First-principles data

AgPO3 (space group #14)
functional: r2SCAN+rVV10
static dielectric constant ε_0: 8.9

W2LaLiO8 (space group #1)
functional: r²SCAN
magnetic moment per atom: 0.00 μB per atom

CoPS (space group Pmn21)
functional: Slack's formula on r2SCAN's elastic constants
Slack-model lattice thermal conductivity κ_L at 300 K: 70.5 W m⁻¹ K⁻¹

RbZnCO3F (space group #174)
functional: r²SCAN
ΔH_f: -1.99 eV atom⁻¹

BeLiP (space group #186)
functional: r2SCAN+rVV10
crystal density: 2.17 g cm⁻³
E_hull (compound itself excluded from the hull): 39 meV/atom
cohesive energy of the solid: 3.65 eV atom⁻¹
observed: BeLiP (anti-PbFCl type, P4/nmm): density = 1.98 g/cm³

Th2AuN2 (space group #139)
functional: phonons alone in PBEsol, at 300 K
electron MFP at 300 K: 10.5 nm

Au2Pt4Mg3Y3 (space group #164)
functional: r²SCAN
ΔH_f: -0.97 eV atom⁻¹

BeC4O4 (space group #82)
functional: DD-r2SCANH
DD-r2SCANH minimum direct gap minus fundamental gap: 0.00 eV

Be2K2TeS4 (space group #12)
functional: HSE06 with spin-orbit coupling
difference between the direct and fundamental band gaps (HSE06+SOC): 0.12 eV
decrease in the HSE06 bandgap on including SOC: 0.02 eV

PbNaSCl (space group #123)
functional: HSE06
calculated bandgap energy: 1.28 eV

TiZr5Te2 (space group #5)
functional: r2SCAN, from the Fermi surface
average plasma frequency: 1.40 eV

Cu3K3As2 (space group #166)
functional: HSE06
calculated minimum direct band gap: 2.06 eV